Compound; Space group; Functional; Result
Ca2Cu2Zn; Immm, #71; r2SCAN; "nearest neighbours (Cu–Zn) 2.51 Å; nearest neighbours (Ca–Cu) 3.07 Å"
Ca2PtSb; P2_1/m, #11; r2SCAN+rVV10; "interband ε2 (0.5 eV) 15; interband ε2 (0.75 eV) 7.7; interband ε2 (1 eV) 8.5; interband ε2 (1.25 eV) 9.4; interband ε2 (1.5 eV) 11; interband ε2 (2 eV) 18"
Y2Pd3GaSn4; P-4m2; r2SCAN; "electrons per atom (filled shells, Y 4d) 1.9; band centre from the Fermi level (filled shells, Y 4d) -2.33 eV; electrons per atom (filled shells, Pd 4d) 9.3; band centre from the Fermi level (filled shells, Pd 4d) -3.57 eV; electrons per atom (filled shells, Ga 4s) 1.1; band centre from the Fermi level (filled shells, Ga 4s) -7.26 eV"
CuIrS2; R-3m, #166; r2SCAN; "nearest neighbours (Cu–S) 2.14 Å; nearest neighbours (Ir–S) 2.38 Å"
K2TaBr6; P2_1/c, #14; r2SCAN+rVV10; volume 31 Å³/atom
La3ZnN3; P4/mmm, #123; r2SCAN; energy of formation -1.2 eV/atom
DyRuSi; Pnma, #62; r2SCAN; "absorption of a small sphere in water (400 to 700 nm) 13 μm²/μm³; absorption of a small sphere in water (700 to 1350 nm) 5.5 μm²/μm³"
MnMo2F12; P-1, #2; r2SCAN+U+rVV10; "nearest neighbours (Mo–F) 1.81 Å; nearest neighbours (Mn–F) 2.08 Å"
lithium hydrazinium fluoroberyllate; Pna2_1, #33; r2SCAN; "electron density of states mass 1.8 m_e; effective density of conduction states at 300 K 5.9e+19 per cm³; distance to the next conduction band 0.06 eV; hole mass 6.5 m_e; hole density of states mass 14 m_e; effective density of valence states at 300 K 1.2e+21 per cm³"
Sc4CuAu2Zn; R-3m; r2SCAN; bulk modulus 103 GPa
C14H8N6Ni2; C2/c; r2SCAN+rVV10; net moment 0.0 μB/atom
GaCrTe3; Pnma, #62; r2SCAN+rVV10; "energy above hull 0.0 meV/atom; cohesive energy 3.28 eV/atom; density 5.67 g/cm³; formation energy with spin-orbit coupling -0.412 eV/atom"